Calculated properties

crystal	space group	case	method	remark	work function φ [eV]
GaIn3SSe3	-	Pb on the Ga site in a sheet, 1 in 4	hybrid DFT (HSE06)	-	5.11
Ta5W	Cmmm	(010) slab, 6.9 Å film	hybrid DFT (HSE06)	-	4.95
LaMg2Pt2	I4/mmm	(100) slab, 8.1 Å film	DFT-PBEsol	-	3.56
Al2Ga3Y	P-3m1	(11-20) slab, 4.5 Å film	hybrid DFT (HSE06)	doubtful	4.09
Fe4NiPt3	P4/mmm	(110) slab, 9.4 Å film	DFT-PBEsol	-	4.97
NbPt2	Immm	(110) slab, 4.6 Å film	hybrid DFT (HSE06)	-	4.70
NbSe4	P4/mcc	(100) slab, 17.6 Å film	hybrid DFT (HSE06)	-	5.56
FeNi3Pt4	I4/mmm	(100) slab, 9.5 Å film	DFT-PBEsol	-	5.34